Simulation summary

With transition-state theory on rev-vdW-DF2//r2SCAN+rVV10, we obtain for the ligand transfer F* + HI → I* + HF, which hands I to a top Al atom (originally bonded to 3 O and 3 F) on fluorinated α-Al2O3(0001), with 15.3 F per nm² (1.37 nm² cell) (remark: r2SCAN+rVV10 missed its lab check on barriers; a lower path may exist) a log10 of the reaction rate per free site (s⁻¹) from the gas at 1 Torr and 150 °C of -39.3, a log10 of the reaction rate per free site (s⁻¹) from the gas at 1 Torr and 250 °C of -31.2, a log10 of the reaction rate per free site (s⁻¹) from the gas at 1 Torr and 350 °C of -25.7 and a log10(k/s⁻¹) from the adsorbed state at 150 °C of -31.2.

With HSE06 on r2SCAN geometries, we obtain for ZnO (P63mc) with Zr on 2.08% of the Zn sites (8.8×10²⁰ cm⁻³) (periodic array of neutral dopants, at the undoped r2SCAN lattice, no spin-orbit coupling) (remark: not checked against measurements) an E_F relative to the CB edge (undoped host, rigid bands, equal number of added electrons) of 1.443 eV and a g(E_F) of the undoped host in the rigid-band model at equal electron concentration of 2.5e+21 per eV per cm³.

With r2SCAN+SOC + Boltzmann transport with a constant relaxation time, we obtain for La3RuI3 in P21/m (r2SCAN structure, axes b < a < c) (remark: the same calculation in r2SCAN missed its lab check on Hall coefficients for a constant mean free path; without dispersion, so weakly bound layers or chains may lie too far apart; its Fermi surface is small, so slight doping could change this greatly; it has a gap, or nearly one, in some functional, so may be no metal; so anisotropic that a polycrystal's value can lie far from the mean) a directional mean of the ordinary Hall coefficient for ω_cτ ≪ 1 at 295 K (R_H < 0 for electrons) of 324 ×10⁻¹⁰ m³/C.

Calculations on a short-circuited V(001)/KNbO3(001)/V(001) capacitor with a tetragonal P4mm film (17 cation layers, NbO2-terminated, bcc V strained to match the film, abrupt interfaces, single domain) with HSE06 band edges on the r2SCAN+rVV10 line-up (remark: this method missed its lab check; the electrode is strained by up to 5.8%; sensitive to spin; carriers spilled into the film in r2SCAN+rVV10, so barriers and fields reflect a pinned band edge, not the interface) yield an n-type Schottky barrier with polarisation pointing away from the interface of 0.70 eV, a φ_Bn at the interface where P points from the film into the electrode of -0.04 eV, a hole injection barrier at the electrode from which the polarization points away of 2.21 eV and a Φ_p (P pointing toward the interface) of 2.94 eV.

With optB88-vdW//rev-vdW-DF2, we obtain for the surface reaction N2H4(ads) → 2 NH2(ads) on Rh(111) with CH2CHCH2 preadsorbed at a coverage of 2.0 nm⁻² (slab cell with a surface area of 1.01 nm²) (remark: not checked against measurements) a reaction energy at infinite separation of the adsorbed species of -1.45 eV.

Calculations on boron vacancies in c-BN (in the q = -3 charge state) with HSE (remark: a lower structure may have been missed; this charge state may not be the stable one) yield a d(vac–N) for the 4 N atoms closest to the vacancy of 1.69 Å.

Calculations on an O vacancy in amorphous In-Ga oxide (In:Ga = 3:1) (180-atom sample no. 7) with DD-PBE0 (remark: a learned potential made the glass; not checked against measurements) yield a defect level +2/0 below E_C (positive = below the CBM), with each charge state at its minimum-energy site of -0.26 eV.

With transition-state theory on rev-vdW-DF2//r2SCAN+rVV10, we obtain for WCl5 adsorbed on a full inhibitor layer of acetic acid (bound by AcOH → C2H3O2* + ½ H2; 7.4 per nm²) on clean W(110) (in-plane cell area 1.48 nm², pressure of the gas 10 Pa) (remark: not checked against measurements; the adsorbed precursor is ionized, so this holds only at about one per cell; with estimated vibrations) a lg θ_eq for molecular adsorption at 400 °C, with no reactions considered of -5.7.

With RPBE on r2SCAN geometries, we obtain for W_i in amorphous Ru70Ta30 (initially placed in the largest voids and relaxed, averaged over sites) (remark: not checked against measurements; a learned potential made the glass; some hops end in hardly any well) an E_sol at the saddle point of the easiest hop, referenced to bulk W of 2.14 eV.

With rev-vdW-DF2, we obtain for C2H6(a) → 2 CH3(a) over the Hf/N-terminated HfN(100) facet (remark: the program warned about an electronic state) a d(C–C) at the saddle point for the bond being cleaved of 2.06 Å, an absolute value of the transition-state imaginary frequency, frozen slab of 584 cm-1, a net atomic Bader charges summed over the adsorbate in the transition state of -0.56 e and a ZPE correction to E_a,fwd of -0.18 eV.

Calculations on ScNi in Pm-3m with RPBE + Boltzmann transport (remark: the same calculation in r2SCAN missed its lab check) yield an electron mean free path at 295 K, ρλ/ρ_ph of 8.85 nm and a λ_e (current-weighted, T = 295 K) of 9.09 nm.

With r2SCAN-D4//PBE0-D3(BJ), we obtain for the gas-phase reaction SiMe3Et → SiMe2Et + Me a bond dissociation energy at 298 K (as an enthalpy) of 356.1 kJ/mol.

Calculations on the elementary step SiH3F* + * → SiH3* + F* on Mo(111) with harmonic transition-state theory on rev-vdW-DF2 (remark: this method missed its lab check on barriers; it probably has a faster way to split; DFT didn't follow the whole path) yield a log10(k_f/s⁻¹) at 200 °C of 11.9, a log10(k_f/s⁻¹) at 300 °C of 12.2, a log10(k_f/s⁻¹) at 400 °C of 12.3, a base-10 logarithm of the per-site reverse rate constant in s⁻¹ at 300 °C and unit coverages of -0.6 and a log10 of the reaction probability per gas-surface collision at 300 °C of 0.0.

With harmonic transition-state theory on optB88-vdW//rev-vdW-DF2, we obtain for the reaction Al(CH3CH(CH3)O)(C2H5)* → Al(CH3CH(CH3)O)* + C2H5* on Al-terminated γ-TiAl(110) (remark: the same calculation in rev-vdW-DF2 missed its lab check on barriers) a log10(k_f/s⁻¹) at 200 °C of 3.7, a log10(k_f/s⁻¹) at 300 °C of 5.3, a log10(k_f/s⁻¹) at 400 °C of 6.5 and a base-10 logarithm of the per-site reverse rate constant in s⁻¹ at 300 °C and unit coverages of 11.7.

Calculations on Pt(111) with adsorbed PtF5 with optB88-vdW//rev-vdW-DF2 (remark: the same calculation in rev-vdW-DF2 missed its lab check on binding energies) yield a harmonic Gibbs free energy of adsorption at 10 Pa and 200 °C of -2.28 eV, a harmonic Gibbs free energy of adsorption at 10 Pa and 300 °C of -2.00 eV and a harmonic Gibbs free energy of adsorption at 10 Pa and 400 °C of -1.72 eV.

Calculations on Li2IrGa in F-43m (structure optimized with r2SCAN) with r2SCAN+SOC + Boltzmann transport with a constant mean free path (remark: the same calculation in r2SCAN missed its lab check; the mean Hall coefficient's sign depends on the scattering that is assumed) yield an ordinary R_H at 295 K (low-field limit, negative if electron-like) of -0.663 ×10⁻¹⁰ m³/C.